Al3B4N6As (R3m), ε_biax = +0.8% in the (0001) plane by PET-MAD-S 1.6 (machine-learned potential) → volume 9.1 Å^3/atom